{"formula": "amorphous In-Ga-Zn-O (In:Ga:Zn = 5:1:3)", "case": "In atom (bonded to 5 O; 3.75 Å from the defect) at interstitial H (charge -1; as H on metal; nearest metals Zn at 1.7 Å, In at 1.9 Å, Zn at 2.6 Å, In at 3.2 Å and In at 3.3 Å)", "xc": "r2SCAN meta-GGA", "remark": "not checked against measurements; a learned potential made the glass; usually not the lowest form at this charge; includes a lasting rearrangement of the glass; without the cell's charged background, about 0.2 eV higher per unit of positive charge; with the core hole its sign may differ", "initial-state In 1s binding-energy shift (relative to its element's mean in the defect-free film) [eV]": 0.11, "initial-state In 1s binding-energy shift (relative to the same atom without the defect) [eV]": 0.05}
{"formula": "amorphous In-Ga-Zn-O (In:Ga:Zn = 2:3:1)", "case": "In atom (bonded to 6 O; 3.94 Å from the defect) at an O vacancy (charge +2; the missing O was bonded to 2 In, 1 Ga and 1 Zn; nearest metals In at 2.3 Å, In at 2.6 Å, Zn at 2.7 Å, Ga at 2.7 Å and In at 3.4 Å)", "xc": "r2SCAN meta-GGA", "remark": "not checked against measurements; a learned potential made the glass; without the cell's charged background, about 0.2 eV higher per unit of positive charge; with the core hole its sign may differ", "initial-state In 1s binding-energy shift (relative to its element's mean in the defect-free film) [eV]": 0.31, "initial-state In 1s binding-energy shift (relative to the same atom without the defect) [eV]": 0.09}
{"formula": "amorphous indium zinc oxide with an atomic In:Zn ratio of 5:1", "case": "In atom (bonded to 5 O; 3.18 Å from the defect) at interstitial H (charge -1; as H on metal; nearest metals In at 1.9 Å, In at 1.9 Å, In at 3.2 Å, In at 3.2 Å and In at 3.5 Å)", "xc": "r2SCAN meta-GGA", "remark": "not checked against measurements; a learned potential made the glass; usually not the lowest form at this charge; includes a lasting rearrangement of the glass; without the cell's charged background, about 0.2 eV higher per unit of positive charge; with the core hole its sign may differ", "initial-state In 1s binding-energy shift (relative to its element's mean in the defect-free film) [eV]": -0.19, "initial-state In 1s binding-energy shift (relative to the same atom without the defect) [eV]": -0.01}
{"formula": "amorphous In-Ga oxide (In:Ga = 2:1)", "case": "In atom (with a share of the trapped electrons; neighbours O at 2.07, 2.19, 2.25 and 2.28 Å; nearest metal Ga at 2.68 Å; 1.69 Å from the defect) at an O vacancy (charge 0; the missing O was bonded to 2 In and 2 Ga; nearest metals In at 1.7 Å, Ga at 1.7 Å, In at 2.1 Å, Ga at 2.9 Å and Ga at 3.6 Å)", "xc": "r2SCAN meta-GGA", "remark": "not checked against measurements; a learned potential made the glass; includes a lasting rearrangement of the glass; with the core hole its sign may differ", "initial-state In 1s binding-energy shift (relative to its element's mean in the defect-free film) [eV]": 0.39, "initial-state In 1s binding-energy shift (relative to the same atom without the defect) [eV]": 0.48}
{"formula": "amorphous In-Ga-Zn-O (In:Ga:Zn = 1:1:2)", "case": "In atom (neighbours O at 2.07, 2.08, 2.11, 2.22, 2.32 and 2.39 Å; nearest metal Ga at 2.98 Å), pristine structure from quench run 7", "xc": "r2SCAN meta-GGA", "remark": "not checked against measurements; a learned potential made the glass", "initial-state In 1s binding-energy shift (relative to its element's mean in the defect-free film) [eV]": -0.28}
{"formula": "amorphous In-Ga oxide (In:Ga = 1:1)", "case": "In atom (bonded to 5 O; 3.94 Å from the defect) at interstitial H (charge -1; as H on metal; nearest metals Ga at 1.6 Å, In at 2.0 Å, Ga at 2.7 Å, In at 2.7 Å and Ga at 3.3 Å)", "xc": "r2SCAN meta-GGA", "remark": "not checked against measurements; a learned potential made the glass; usually not the lowest form at this charge; without the cell's charged background, about 0.2 eV higher per unit of positive charge; with the core hole its sign may differ", "initial-state In 1s binding-energy shift (relative to its element's mean in the defect-free film) [eV]": -0.07, "initial-state In 1s binding-energy shift (relative to the same atom without the defect) [eV]": -0.13}
{"formula": "amorphous In-Zn oxide (In:Zn = 1:5)", "case": "In atom (with a share of the trapped electrons; neighbours O at 2.16, 2.17 and 2.21 Å; nearest metal Zn at 2.77 Å; 1.7 Å from the defect) at an O vacancy (charge 0; the missing O was bonded to 2 In and 2 Zn; nearest metals In at 1.7 Å, Zn at 1.9 Å, Zn at 2.1 Å, In at 2.9 Å and Zn at 3.2 Å)", "xc": "r2SCAN meta-GGA", "remark": "not checked against measurements; a learned potential made the glass; it may ionize in a larger cell; with the core hole its sign may differ", "initial-state In 1s binding-energy shift (relative to its element's mean in the defect-free film) [eV]": 0.36, "initial-state In 1s binding-energy shift (relative to the same atom without the defect) [eV]": -0.03}
{"formula": "amorphous In-Ga-Zn-O (In:Ga:Zn = 3:2:1)", "case": "In atom (bonded to 5 O; 3.67 Å from the defect) at interstitial H (charge +1; as a hydroxyl; nearest metals In at 2.5 Å, Zn at 2.5 Å, Zn at 2.8 Å, In at 2.9 Å and In at 3.0 Å)", "xc": "r2SCAN meta-GGA", "remark": "not checked against measurements; a learned potential made the glass; without the cell's charged background, about 0.2 eV higher per unit of positive charge; with the core hole its sign may differ", "initial-state In 1s binding-energy shift (relative to its element's mean in the defect-free film) [eV]": 0.01, "initial-state In 1s binding-energy shift (relative to the same atom without the defect) [eV]": -0.16}
{"formula": "amorphous In2O3", "case": "In atom (neighbours O at 2.08, 2.11, 2.14 and 2.33 Å; H at 1.81 Å; nearest metal In at 3.28 Å; 1.81 Å from the defect) at an O vacancy holding two H (charge 0; as two H on metals; the missing O was bonded to 4 In; nearest metals In at 2.0 Å, In at 2.2 Å, In at 2.3 Å, In at 2.4 Å and In at 3.3 Å)", "xc": "r2SCAN meta-GGA", "remark": "not checked against measurements; a learned potential made the glass; with the core hole its sign may differ", "initial-state In 1s binding-energy shift (relative to its element's mean in the defect-free film) [eV]": 0.07, "initial-state In 1s binding-energy shift (relative to the same atom without the defect) [eV]": -0.27}
{"formula": "amorphous indium zinc oxide with an atomic In:Zn ratio of 2:1", "case": "In atom (with a share of the trapped electrons; neighbours O at 2.06, 2.14 and 2.16 Å; nearest metal Zn at 2.99 Å; 1.23 Å from the defect) at an O vacancy (charge 0; the missing O was bonded to 3 In and 1 Zn; nearest metals In at 1.2 Å, In at 2.2 Å, In at 2.4 Å, Zn at 2.6 Å and In at 3.6 Å)", "xc": "r2SCAN meta-GGA", "remark": "not checked against measurements; a learned potential made the glass; it may ionize in a larger cell; with the core hole its sign may differ", "initial-state In 1s binding-energy shift (relative to its element's mean in the defect-free film) [eV]": 0.28, "initial-state In 1s binding-energy shift (relative to the same atom without the defect) [eV]": 0.84}
{"formula": "amorphous In-Ga-Zn-O (In:Ga:Zn = 3:1:1)", "case": "In atom (bonded to 6 O; 3.91 Å from the defect) at an O vacancy holding one H (charge +1; as H on metal; the missing O was bonded to 4 In; nearest metals In at 2.1 Å, In at 2.2 Å, In at 2.6 Å, In at 2.6 Å and In at 3.7 Å)", "xc": "r2SCAN meta-GGA", "remark": "not checked against measurements; a learned potential made the glass; without the cell's charged background, about 0.2 eV higher per unit of positive charge; with the core hole its sign may differ", "initial-state In 1s binding-energy shift (relative to its element's mean in the defect-free film) [eV]": -0.07, "initial-state In 1s binding-energy shift (relative to the same atom without the defect) [eV]": -0.05}